First-principles data

PBEsol predicts that diffusion of the interstitial O along the (101) twin boundary in MnP-type NiSi (remark: not checked against measurements; some host atoms leave their sites in the lowest form) has an E_seg relative to the same defect in bulk NiSi (negative = bound) of -1.74 eV.